beryllium zinc sulfide BeZnS2 (No. 26) by r2SCAN+SOC => volume 17 Å³ per atom
gold zinc chloride Au2ZnCl4 (No. 82) by TM (remark: doubtful: it relaxed to a cell whose proportions differ from the given one's by over 8%) => volume 23 Å³ per atom
ordered Ga0.5Al0.5P (No. 160) by rSCAN => volume 21 Å³ per atom
Zr-Ti-Rh compound Zr2TiRh (No. 123) by SOGGA => volume 18 Å³ per atom
ScZn3GaS6 (R3m) by DFT-HSE06 => volume 20 Å³ per atom
InSbO4 (P21/c) by HSE12s => volume 12 Å³ per atom
Ba2PtSi (R3m) by DFT-PBEsol => volume 36 Å³ per atom
ordered ZnS0.5Te0.5 (No. 156), +2.4% (11-20) biaxial strain by DFT-HSE06 => volume 25 Å³ per atom